HSE06 predicts that NbO(PO4) (space group P212121) has a calculated electronic band gap of 4.29 eV.
r²SCAN predicts that Rb3BAs2 (space group Immm) has a high-frequency dielectric constant ε_∞ (r2SCAN) of 4.24.
r2SCANh gives Ga16AlSn7O39F (space group Pm) a net magnetization of 0.00 Bohr magnetons per atom.
r2SCAN+rVV10 gives Li6ZnGe3Te2S8 (space group C2) a net magnetization of 0.00 Bohr magnetons per atom.
r²SCAN predicts that a (111)-oriented surface of ScVO3 (space group Ibca) has a VBM depth below vacuum of 3.87 eV.
r²SCAN predicts that the (0001) surface of ZrRe2 (space group R-3m) has a work function of 3.05 eV.
r2SCAN+rVV10 predicts that La3CTe (space group Pm-3m) has a rigidity modulus of 38 GPa and a Young's modulus E of 96 GPa.
r2SCAN+rVV10 predicts that a (110)-oriented surface of ordered CdTe0.5Se0.5 (space group P-4m2) has a surface energy γ of 0.47 J m⁻².
r2SCAN+rVV10 gives Y2Si3 (space group Amm2) a calculated electronic band gap of 0.00 eV.
r2SCAN+rVV10 predicts that a (001)-oriented surface of Rh3Bi4 (space group C2/m) has a surface energy γ of 0.90 J m⁻².
r2SCAN+rVV10 predicts that Ca3LaCu3O6Cl2 (space group I4mm) has an E_f of -2.32 eV/atom.
r²SCAN predicts that FeRhIrGe (space group I-4m2) has a mean atomic volume of 13.6 Å^3/atom.